With PBE, we obtain for Mn2CoPd [P4/mmm] (remark: doubtful) a magnetic moment of 2.3 Bohr magnetons per atom.

Calculations on barium iron tantalate (Ba2FeTaO6) [P4/mmm] with PBE yield a magnetic moment of 0.4 Bohr magnetons per atom.